Calculated properties

PBE run on Pt3ZnSO5 [Pm] finished: mixing enthalpy with respect to Cmmm Pt3ZnO6 and Cmmm Pt3ZnS6 = 27.84 meV atom⁻¹